[r²SCAN] rhombohedral ordered Ga0.2Al0.8As0.2Sb0.8 (space group R3m): second-order elastic constant C44 = 29.94 GPa, Voigt-Reuss-Hill Poisson ratio ν_VRH = 0.257, Vickers hardness HV from an empirical formula = 5.000 GPa, polycrystalline P-wave velocity = 4.817 km/s, speed of sound (shear waves, polycrystal) = 2.755 km/s, elastic-constant Debye temperature TD = 299.6 K
[OFR2] rhombohedral Y2AsTe (space group R-3m): ΔHf = -1.67 eV atom⁻¹
[PBEsol+D3(BJ)] cristobalite-type PNO (space group I2_12_12_1), +1.6% uniaxial strain along [100]: elastic strain energy = 0.792 meV per atom, tension-positive uniaxial stress = 1.399 GPa
[r²SCAN] cubic NaBaAs (space group F-43m): a-axis lattice constant = 7.491 Å, mass per unit volume = 3.717 g/cm³, mean nearest-neighbour (NN) spacing = 3.244 Å, avg. distance from Ba to its 4 NNs = 3.244 Å